A neutral F vacancy (site 1 of 3) in MgMoF5 (C2/c) (28-atom cell) was studied in r2SCAN (remark: not the ground state), where its largest spin moment on one atom equals 1.957 μB. Within PET-OMAD-S+D3(BJ) (machine-learned potential), MgZn2V2O8 (C2/m) is found to have a volume of 11 Å³ per atom. The point defect Mn_Ni in rhombohedral BiF6Ni (R-3, no. 148) (on 1 of 4 sublattice sites) was studied in MS0, where its density of states within about 0.4 eV of the Fermi level equals 0.171 states/eV per atom, its spin polarisation near the Fermi level equals 80.89 % and its largest spin moment on one atom equals 2.701 μB. Within BLYP, the orthorhombic AgN2NaO4(010) surface (Fdd2, no. 43) (film thickness 8.3 Å) is found to have a calculated smallest direct gap of 2.007 eV. the monoclinic Cu3La2O6Y(110) surface (C2/m, no. 12) (film thickness 10.8 Å) was studied in LDA, where its ionization energy equals 4.2 eV. Within vdW-DF-cx, the tetragonal Ag2In3(100) surface (P4/mbm, no. 127) (film thickness 7.5 Å) (remark: doubtful) is found to have a density of states within about 0.2 eV of the Fermi level of 0.408 states/eV per atom. Within r2SCAN, tetragonal Ge4N8SiSn (I-4, no. 82) is found to have a lattice constant a of 6.863 Å and a lattice constant c of 6.888 Å. the tetragonal CaCo2PSi(100) surface (I4mm, no. 107) (film thickness 7.6 Å) was studied in LDA, where its density of states within about 0.2 eV of the Fermi level equals 0.771 states/eV per atom. the tetragonal MoPt4(110) surface (I4/mmm, no. 139) (film thickness 5.8 Å) was studied in r2SCAN+SOC, where its work function equals 5.3 eV. Within r2SCAN, hexagonal GeSn2Zr6 (P-62m, no. 189) is found to have a volume of 22 Å³ per atom. Within LDA, In substituting for Zn (site 3 of 3) in Ca2Zn4Ga3Si (P-4m2) (1 in 12) (remark: doubtful: it includes the strain energy of another functional's geometry) is found to have a substitution energy of 0.4 eV. Br substituting for C (4-fold site) in Al6C3N2 (R-3m) (1 in 9) was studied in LDA (remark: doubtful: it includes the strain energy of another functional's geometry), where its substitution energy equals 2.2 eV. The neutral point defect Pt_Sn in cubic PtSnTa6 (Pm-3, no. 200) (32-atom supercell) was studied in HSE06, where its density of states within about 0.4 eV of the Fermi level equals 0.736 states/eV per atom. the monoclinic CoNiZr2(010) surface (P21/m, no. 11) (film thickness 8.0 Å) was studied in PBEsol+DMFT, where its largest lasting moment of a d shell in the paramagnet equals 0.184 μB, its largest instantaneous moment of a d shell equals 1.439 μB and its mass enhancement of the quasiparticles equals 1.138. Within HSE06, the rhombohedral AsCuGeSe(11-20) surface (R3m, no. 160) (film thickness 7.9 Å) is found to have an ionization energy of 5.5 eV. orthorhombic AlBiO4 (Cmmm, no. 65) was studied in HSE06, where its calculated band gap equals 1.5 eV. The (010) surface of PtPd5GeSi2 (Amm2) (5.6 Å film) was studied in HSE06, where its calculated band gap equals 0.0 eV. Within r2SCAN+D3(BJ), Nb2AgF12 (P-1) is found to have a density of states within about 0.4 eV of the Fermi level of 0.195 states/eV per atom. Within PBEsol+DMFT, trigonal Ba3KO9Ru2 (P-3m1, no. 164) (remark: not the ground state) is found to have a largest lasting moment of a d shell in the paramagnet of 1.697 μB and a largest instantaneous moment of a d shell of 2.253 μB. Within BEEF-vdW, the rhombohedral Ba6NiSr8(0001) surface (R-3, no. 148) (film thickness 13.9 Å) is found to have a density of states within about 0.2 eV of the Fermi level of 1.300 states/eV per atom. The point defect In_Y in scheelite-type yttrium vanadate (on 1 of 4 sublattice sites) was studied in HSE06, where its substitution energy equals 6.6 eV. monoclinic Mo4S3Te5 (Cm, no. 8) was studied in r2SCAN+rVV10, where its volume equals 24 Å³ per atom. Within WC, the point defect Rh_Sn in tetragonal stannic sulfide (SnS2) (I41/amd, no. 141) (on 1 of 8 sublattice sites) (remark: doubtful: it includes the strain energy of another functional's geometry) is found to have a substitution energy of 0.2 eV. Mg6PtAg2 (P-3m1) was studied in MS-PBEl (remark: doubtful: it includes the strain energy of another functional's geometry), where its formation energy equals -0.3 eV per atom.